Calculated properties

Formula & Symmetry & Theory & Remark & Energy of mixing from Ca3Hg2As4 and Ca3Hg2P4 in the C2/m structure [meV/atom] \\
\hline
Ca3Hg2AsP3 & Cm & DFT-LDA & doubtful: it includes the strain energy of another functional's geometry & 9.131 \\